According to DFT (r2SCAN), SiC (P63/mmc) (remark: doubtful: it includes the strain energy of another functional's geometry) has a structural energy difference relative to the P63mc form of 888.9 meV/atom.

According to SevenNet-0 (machine-learned potential), 15R-zinc sulfide has a structural energy difference relative to the P63mc form of -0.57 meV/atom.